Simulation summary

Compound	Symmetry	Functional	Real part ε1 of the complex permittivity for 633 nm light	Absorptive part ε2 of the complex permittivity for 633 nm light
La2PtAu	P21/m	r²SCAN	-5.3	10
La2RhIrGe2	Pmc21	r²SCAN	2.9	14
manganese ruthenium rhodium silicide MnRuRhSi	No. 216	r²SCAN	6.4	22
rhodium niobium sulfide RhNb3S6	No. 2	r²SCAN	3.2	13
La5Ga5Al2	C2/m	r²SCAN	-1.5	21
niobium iridium telluride NbIr2Te6	No. 12	r2SCAN+rVV10	6.2	15
W-Pd-Pt compound WPdPt2	No. 123	r²SCAN	-4.2	28
As2Te	No. 164	r2SCAN+rVV10	-5.4	48
Ta-Pd-Ag compound Ta3PdAg	No. 107	r²SCAN	5.3	24
erbium sulfide ErS2	No. 129	r²SCAN	-0.80	1.3
scandium hafnium arsenide Sc2HfAs2	No. 127	r²SCAN	6.6	16
yttrium telluride YTe2	No. 12	r2SCAN+rVV10	13	9.3
Pt-Cu-Au compound Pt2Cu5Au2	No. 12	r²SCAN	-8.5	18
BaAgAu4	F-43m	r²SCAN	-8.4	11
Nb-Ru-Rh-Ga compound NbRuRhGa	No. 216	r²SCAN	23	21
strontium tin silicide Sr3Sn2Si2	No. 71	r²SCAN	7.2	6.1
Sc-Zr-Pd compound Sc3ZrPd4	No. 166	r²SCAN	-5.6	6.8
K6HgO2	P-31m	r2SCAN+rVV10	0.55	2.6
LaCu2Sb2O4Se2	I4/mmm	r2SCAN+rVV10	6.1	4.1
cobalt nickel phosphide CoNiP	No. 129	r²SCAN	0.26	21
Cs3Sn2I9	P-3m1	r2SCAN+rVV10	3.6	1.3
ordered Hf1.5Zr0.5Cu	No. 99	r²SCAN	1.8	19
Ta-Fe-Ru compound Ta5Fe4Ru	No. 123	r²SCAN	6.8	24
Sc5Mg2Pd2Ag	P4/mbm	r²SCAN	-4.3	16
Ca3Au4In4	Immm	r²SCAN	-5.3	13
La-Pt-Ga compound LaPtGa4	No. 63	r²SCAN	-7.3	27
Ca3Mg2Pt3In	Amm2	r²SCAN	-9.4	16
Sc2AsTe	No. 194	r²SCAN	5.2	10
iron platinum phosphide FePtP	No. 129	r²SCAN	5.8	17
Co-Ir compound CoIr3	No. 187	r²SCAN	-14	38
Sr-In compound Sr5In9	No. 166	r²SCAN	-5.8	23
nickel ruthenium zinc germanide NiRuZnGe	No. 47	r²SCAN	-1.9	21